Calculated properties

reaction Ir(C2H4)2(Cp)* + O* → Ir(C2H4)2* + cyclo[CH(O)CHCHCHCH]* on Ir(100)
functional: harmonic transition-state theory on RPBE//rev-vdW-DF2
remark: the path may rise further; a lower minimum lies just before the saddle; only an estimate, as no saddle converged
log10 of the forward rate constant in site⁻¹ s⁻¹ at 200 °C and unit coverages: 8.5
log10 of the forward rate constant in site⁻¹ s⁻¹ at 300 °C and unit coverages: 9.1
log10 of the forward rate constant in site⁻¹ s⁻¹ at 400 °C and unit coverages: 9.5

loss of one F atom from adsorbed MoF6 to the Mo(321) surface, leaving MoF5* and F*, at a CH3 precoverage of 5.4 per nm², periodic surface cell of 1.11 square nanometres
functional: harmonic transition-state theory on rev-vdW-DF2
remark: this method missed its lab check on clean surfaces' barriers; it may split as it lands; may be too fast, as any rise to the separated fragments isn't counted; further bonds break past the saddle
log10 of the forward rate coefficient in s⁻¹ at 200 °C: 12.5
log10 of the forward rate coefficient in s⁻¹ at 300 °C: 12.5
log10 of the forward rate coefficient in s⁻¹ at 400 °C: 12.5

reaction Ru(dmpd)2* → Ru(CH3C(CH)CHC(CH2)CH3)(dmpd)* + H* on Ru(0001) precovered with 7.5 O per nm², 1.59 nm² cell, dmpd: 2,4-dimethylpentadienyl
functional: harmonic transition-state theory on r2SCAN+rVV10//rev-vdW-DF2
remark: the same calculation in rev-vdW-DF2 missed its lab check on clean surfaces' barriers; may be too fast, as any rise to the separated fragments isn't counted
log10 of the forward rate coefficient in s⁻¹ at 200 °C: 12.9
log10 of the forward rate coefficient in s⁻¹ at 300 °C: 13.0
log10 of the forward rate coefficient in s⁻¹ at 400 °C: 13.1

SiH3SiH* dissociating to SiH3* + SiH* on Mo/Si-terminated tetragonal MoSi2 (110)
functional: harmonic transition-state theory on r2SCAN+rVV10//rev-vdW-DF2
remark: the same calculation in rev-vdW-DF2 missed its lab check on barriers
log10 of the forward rate coefficient in s⁻¹ at 200 °C: 6.0
log10 of the forward rate coefficient in s⁻¹ at 300 °C: 7.3
log10 of the forward rate coefficient in s⁻¹ at 400 °C: 8.2
log10 of the reverse rate constant in s⁻¹ at 300 °C, per site at unit coverages: 8.3

dissociation step O2(a) → 2 O(a) on Rh(211) bearing an adlayer of 1.7 EtCp per square nanometre, periodic surface cell of 1.78 square nanometres
functional: harmonic transition-state theory on r2SCAN+rVV10//rev-vdW-DF2
remark: the same calculation in rev-vdW-DF2 missed its lab check on clean surfaces' barriers; it may split as it lands; the slab's lower magnetic state isn't used
log10 of the forward rate coefficient in s⁻¹ at 200 °C: 10.6
log10 of the forward rate coefficient in s⁻¹ at 300 °C: 11.0
log10 of the forward rate coefficient in s⁻¹ at 400 °C: 11.3

splitting of chemisorbed CH2NH2 into adsorbed CHNH2 and a hydrogen adatom on Al-terminated Ni2Al3(10-11)
functional: harmonic transition-state theory on optB88-vdW//rev-vdW-DF2
remark: the same calculation in rev-vdW-DF2 missed its lab check on barriers
log10 of the forward rate coefficient in s⁻¹ at 200 °C: -1.5
log10 of the forward rate coefficient in s⁻¹ at 300 °C: 1.3
log10 of the forward rate coefficient in s⁻¹ at 400 °C: 3.2
log10 of the reverse rate constant in s⁻¹ at 300 °C, per site at unit coverages: 2.9

surface reaction SiH3N(C(CH3)(NCH(CH3)2))(CH(CH3)2)(ads) → iPr-amd(ads) + SiH3(ads) on the Co/Si termination of CoSi(100), iPr-amd: N,N'-diisopropylacetamidinate
functional: harmonic transition-state theory on r2SCAN+rVV10//rev-vdW-DF2
remark: the same calculation in rev-vdW-DF2 missed its lab check on barriers; a lower, chelated state may have been missed; a lower path, on which other bonds change too, may exist; it probably has a faster way to split; the slab's lower magnetic state isn't used
log10 of the forward rate coefficient in s⁻¹ at 200 °C: -5.6
log10 of the forward rate coefficient in s⁻¹ at 300 °C: -2.4
log10 of the forward rate coefficient in s⁻¹ at 400 °C: -0.2

reaction ZrI4* + Al* → ZrI3* + AlI* on Al-terminated D023-ZrAl3(110)
functional: harmonic transition-state theory on optB88-vdW//rev-vdW-DF2
remark: the same calculation in rev-vdW-DF2 missed its lab check on barriers; the saddle is only one stage's, and another may be higher; DFT didn't follow the whole path
log10 of the forward rate constant in site⁻¹ s⁻¹ at 200 °C and unit coverages: 6.1
log10 of the forward rate constant in site⁻¹ s⁻¹ at 300 °C and unit coverages: 7.3
log10 of the forward rate constant in site⁻¹ s⁻¹ at 400 °C and unit coverages: 8.1
log10 of the reverse rate constant in s⁻¹ at 300 °C, per site at unit coverages: 11.0

reaction Al(N(CH3)2)2Cl* → Al(N(CH3)2)Cl* + N(CH3)2* on Al/Cu-terminated θ-CuAl2(101)
functional: harmonic transition-state theory on RPBE//rev-vdW-DF2
log10 of the forward rate coefficient in s⁻¹ at 200 °C: 8.7
log10 of the forward rate coefficient in s⁻¹ at 300 °C: 9.7
log10 of the forward rate coefficient in s⁻¹ at 400 °C: 10.3
log10 of the reverse rate constant in s⁻¹ at 300 °C, per site at unit coverages: 8.4
common logarithm of the reaction probability per molecule striking the surface from the gas at 300 °C: -2.7

reaction SiHN(C(CH3)(NCH(CH3)2))(CH(CH3)2)* → SiN(C(CH3)(NCH(CH3)2))(CH(CH3)2)* + H* on Ni/Si-terminated NiSi(010) (axes b < a < c)
functional: harmonic transition-state theory on RPBE//rev-vdW-DF2
remark: may include a sideways shift of the top layer, which this method favours
log10 of the forward rate coefficient in s⁻¹ at 200 °C: 4.0
log10 of the forward rate coefficient in s⁻¹ at 300 °C: 5.6
log10 of the forward rate coefficient in s⁻¹ at 400 °C: 6.8

the reaction MoNBr* + H* → MoN* + HBr* on Mo/N-terminated β-Mo2N(001)
functional: harmonic transition-state theory on r2SCAN+rVV10//rev-vdW-DF2
remark: the same calculation in rev-vdW-DF2 missed its lab check on barriers; the path's real top is probably higher; only an estimate, as no saddle converged
log10 of the forward rate constant in site⁻¹ s⁻¹ at 200 °C and unit coverages: -17.1
log10 of the forward rate constant in site⁻¹ s⁻¹ at 300 °C and unit coverages: -11.6
log10 of the forward rate constant in site⁻¹ s⁻¹ at 400 °C and unit coverages: -7.8

Hf(CH3)* + CH3* formation from Hf(CH3)2* on the (210) plane of HfSi with a terminating Si layer (unit cell edges b < c < a)
functional: harmonic transition-state theory on r2SCAN+rVV10//rev-vdW-DF2
remark: the same calculation in rev-vdW-DF2 missed its lab check on barriers
log10 of the forward rate coefficient in s⁻¹ at 200 °C: -4.4
log10 of the forward rate coefficient in s⁻¹ at 300 °C: -1.4
log10 of the forward rate coefficient in s⁻¹ at 400 °C: 0.6
log10 of the reverse rate constant in s⁻¹ at 300 °C, per site at unit coverages: 9.5